At the HSE06 hybrid DFT level, GaNbO4 (C2/m, monoclinic) ((001) biaxial strain, ε = +0.75%) shows a computed min. direct gap of 5.359 eV.
According to WC, Mg3Ir2PdIn3 (P-62m) has a density of electronic states g(E) within roughly 0.2 eV on either side of the Fermi level of 0.425 states/eV per atom.
At the HSE06 hybrid DFT level, Pb2HfTiO6 (Imm2) shows a computed E_gap of 3.0 eV.
According to BEEF-vdW, In3GaAs3Sb (Pmm2, orthorhombic) has a minimum optical phonon frequency ω_min at the Γ point (imaginary modes negative) of 36.04 cm^-1.
According to vdW-DF3-opt1, Al2Ga2P2BiSb (Pmm2) has a density of electronic states g(E) within roughly 0.2 eV on either side of the Fermi level of 0.028 states/eV per atom.
According to r2SCAN meta-GGA, ilmenite CdSnO3 (R-3) (+1.5% uniaxial strain along [11-20], other dimensions held) (remark: without LO-TO splitting) has a highest-frequency Γ mode without LO–TO splitting of 610 cm^-1.
According to DFT (PBEsol), SrPt2Zn3 (P6/mmm, hexagonal) (applied [11-20]–[1-100] shear of +2.25%) has a density of electronic states g(E) within roughly 0.2 eV on either side of the Fermi level of 0.346 states/eV per atom, a strain energy E_s of 1.248 meV per atom and a shear stress σ_s of 0.968 GPa.
At the HSE06 hybrid DFT level, BiSbNb2O8 (Cm, monoclinic) shows a highest zone-center phonon frequency of the computed cell of 911.4 cm^-1.
According to r2SCAN+D3(BJ), Hf3S3Se2Te (Cm, monoclinic) has a volume per atom of 25 Å3/atom.
According to SCAN+rVV10, InB4N5 (Imm2, orthorhombic) has a direction-averaged hole mass m_h (harmonic mean) of 1.013 mₑ.
According to BEEF-vdW, Mg2Cd2STe3 (Cm, monoclinic) ((001) biaxial strain, ε = -3.6%) has a strain energy E_s of 13.99 meV per atom and a ⟨σ_∥⟩ (tension positive) of -1.849 GPa.
According to r2SCAN meta-GGA, Na4BaSb2 (R-3m) (on the lattice of Na4BaAs2) has a computed E_gap of 1.3 eV.